Computed values

| crystal | experiment | theory | calculated Eg [eV] |
|---|---|---|---|
| wurtzite HgS | HgS (P3121): band gap = 2.0 eV (red form) | PBE | 0.00 |